We ran MACE-MPA-0 (machine-learned potential) on a S_Sb^{0} center in CoSbS (P2_13, cubic) (24-atom supercell, referenced to the pure elements) and found that its formation energy is 0.85 eV. We ran PBEsol on a neutral vanadium-on-Co antisite in A15 CoV3 (32-atom host supercell, Co-rich regime) and found that its formation energy is 1.27 eV. We ran MS2 on a V_Ba^{0} center (site 1 of 2) in Ti2ZrBa3O9 (Amm2, orthorhombic) (30-atom supercell, referenced to the pure elements) (remark: doubtful: it includes the strain energy of another functional's geometry) and found that its formation energy is 9.21 eV. When an O_i^{0} center in ordered Sn0.5Si0.5O2 (Cmmm, orthorhombic) (24-atom supercell, referenced to the pure elements) is calculated with LDA (remark: doubtful: it includes the strain energy of another functional's geometry), the formation energy is 1.27 eV.